SiF₄(ads) → SiF₃(ads) + F(ads) on NiSi(010) | non-spin-polarized r2SCAN+rVV10//rev-vdW-DF2 (remark: the same calculation in rev-vdW-DF2 missed its lab check; these minima needn't be the lowest) | E_a (forward, from the last local minimum before the TS): 0.690 eV | transition-state energy relative to the local minimum just after it on the reaction path: 1.625 eV
the reaction SiI2CH3* → CH3* + SiI2* on tetragonal MoSi2(110) | non-spin-polarized r2SCAN+rVV10//rev-vdW-DF2 (remark: the same calculation in rev-vdW-DF2 missed its lab check; these minima needn't be the lowest) | E_a (forward, from the last local minimum before the TS): 2.108 eV | transition-state energy relative to the local minimum just after it on the reaction path: 1.271 eV
CHC(O)CC(CH)O(a) → CHC(O)CCO(a) + CH(a) on the iridium (100) surface | non-spin-polarized r2SCAN+rVV10//rev-vdW-DF2 (remark: the same calculation in rev-vdW-DF2 missed its lab check; these minima needn't be the lowest) | E_a (forward, from the last local minimum before the TS): 0.827 eV | transition-state energy relative to the local minimum just after it on the reaction path: 1.051 eV